At the ωB97X-D3(BJ) level, gaseous P(iPr)Cl2⁺ (doublet, cation of: dichloro(isopropyl)phosphine) shows a P-C distance (center to ligand) of 1.821 Å, a P-Cl distance (center to ligand) of 1.954 Å, a C-P-Cl angle of 112 degrees and a Cl-P-Cl angle of 110 degrees.